First-principles data

Calculations on a random alloy of Pt3In0.75Zr0.25 in Pm-3m with r²SCAN yield a V/N of 16.2 Å³ per atom.